ZrSn$_2$GeSi$_2$N$_8$ in #6; GGA-PBE; mean bond length at the Sn site for 4-fold coordination: 2.046 Å; mean bond length at the Zr site for 4-fold coordination: 2.026 Å
SnSiO4 in C2; GGA-PBE; mean bond length at the Sn site for 4-fold coordination: 1.957 Å
Hf$_3$SnGe$_2$Si$_2$O$_{16}$ in #5; GGA-PBEsol; mean bond length at the Sn site for 4-fold coordination: 2.084 Å; mean bond length at the Hf site for 4-fold coordination: 2.115 Å
SnPbZrTiO$_6$ in #25; GGA-PBE; mean bond length at the Sn site for 4-fold coordination: 2.393 Å
GeHf$_3$Sn$_2$N$_8$ in #6; GGA-PBE; mean bond length at the Sn site for 4-fold coordination: 2.067 Å; mean bond length at the Hf site for 4-fold coordination: 2.070 Å
SnPbSi4C5Ge in Pm; GGA-PBE; mean bond length at the Sn site for 4-fold coordination: 2.195 Å; mean bond length at the Pb site for 4-fold coordination: 2.372 Å
MgSnO2 in P21/m; GGA-PBE; mean bond length at the Sn site for 4-fold coordination: 2.218 Å
SnPbSi$_3$Ge$_5$ in #8; GGA-PBE; mean bond length at the Sn site for 4-fold coordination: 2.654 Å; mean bond length at the Pb site for 4-fold coordination: 2.724 Å
SnGeSi4O12 in C222; GGA-PBEsol; mean bond length at the Sn site for 4-fold coordination: 1.921 Å
GeHfSn$_2$Si$_2$N$_8$ in #6; GGA-PBEsol; mean bond length at the Sn site for 4-fold coordination: 2.024 Å; mean bond length at the Hf site for 4-fold coordination: 2.024 Å
HfSnSi2O8 in Fmm2; r²SCAN; mean bond length at the Sn site for 4-fold coordination: 1.912 Å
SnCSi$_{10}$ in #21; GGA-PBEsol; mean bond length at the Sn site for 4-fold coordination: 2.556 Å